Simulation summary

compound, system, functional, d_mean(Al) inside a domain [Å], "avg. Al bond length, DW region [Å]", mean bond length about Al atoms at the energy maximum along the wall-migration path [Å]
180° domain wall on the (10-10) plane in wurtzite AlN, "IDB* zigzag inversion domain boundary, +2% biaxial strain perpendicular to the c axis", r²SCAN+rVV10, 1.908, 1.904, 1.919